First-principles data

formula & symmetry & system & method & calculated VBM–CBM gap [eV] \\
\hline
Au6In2Sn (100) & C2/m, No. 12 & 6.5 Å film & HSE06 hybrid DFT & 0.00 \\
HgSbP & P3m1 & (11-20) surface, 3.8 Å film & PBEsol+D3 & 0.59 \\
Rb2AuCl & R-3m & (10-10) surface, 6.8 Å film & HSE06 hybrid DFT & 1.61 \\
BiSbTe3 & R3m, No. 160 & free-standing 2D crystal, 1 layer & r2SCAN+D3(BJ) & 1.02 \\
CsGaCl3 (010) & P-1, No. 2 & 19.9 Å film & HISS+SOC & 5.56 \\
Al5As3Sb2 (11-20) & R3m, No. 160 & 6.2 Å film & r2SCAN meta-GGA & 0.43 \\
Ge2Si7C (11-20) & R3m, No. 160 & 3.7 Å film & sX-LDA & 0.30 \\
Na3BrI2 & Immm, No. 71 & - & HSEsol & 4.42 \\
MnFe3Co (110) & Imm2, No. 44 & 4.0 Å film & mBEEF & 0.00 \\
ScZrTaO6 (100) & P4_2nm, No. 102 & 9.6 Å film & HSE06 hybrid DFT & 5.21 \\
FePtNi & C2, No. 5 & - & PBEsol+DMFT & 0.00 \\
Cs2PtF6 & P-3m1, No. 164 & - & HSE06 hybrid DFT & 4.98 \\